FrLuS2 (space group R-3m), (11-20)-oriented surface, 7.9-Å-thick slab / r2SCAN / valence band maximum below the vacuum level 4.30 eV
orthorhombic silver indium selenide, (100)-oriented surface, 3.7-Å-thick slab / rMS-RPBEl / valence band maximum below the vacuum level 5.62 eV
ZrSe2Cl2, F incorporated on the Cl sublattice (F_Cl) in a sheet, F doping level: 25% / r2SCAN (remark: doubtful) / valence band maximum below the vacuum level 6.05 eV
In4Ga2Te3Se3 (space group Cm), 2D form, 2-layer / SOGGA (remark: doubtful) / valence band maximum below the vacuum level 4.98 eV
V2Cr2GaSe8 (space group Imm2), (110)-oriented surface, 5.0-Å-thick slab / HSE06 (remark: doubtful: this k-mesh is coarse for a metal) / valence band maximum below the vacuum level 5.96 eV
Ag2HgGeSe2Te2 (space group Fmm2), (110) surface, 12.3 Å film / HSE06 (remark: doubtful: the cells may differ in a second way, such as a distortion that only some of them made, so their differences needn't come from the stated change) / valence band maximum below the vacuum level 6.02 eV
Tl2MnSnCl6 (space group R-3), (11-20) surface, 7.4 Å film / PBEsol (remark: not the ground state) / valence band maximum below the vacuum level 6.03 eV
NaLi2AgI4 (space group I-42m), (100)-oriented surface, 6.6-Å-thick slab / r2SCAN / valence band maximum below the vacuum level 6.03 eV
BaCaSn (space group Pnma), (010) surface, 10.5 Å film / HISS / valence band maximum below the vacuum level 3.10 eV
AlB5N6 (space group C2), (100) surface, 4.0 Å film / HISS / valence band maximum below the vacuum level 7.95 eV
CsNa5Bi2 (space group P3m1), (11-20)-oriented surface, 5.4-Å-thick slab / LDA / valence band maximum below the vacuum level 2.14 eV
gallium tantalate (space group I4_1md), (110)-oriented surface, 11.6-Å-thick slab / r2SCAN / valence band maximum below the vacuum level 8.38 eV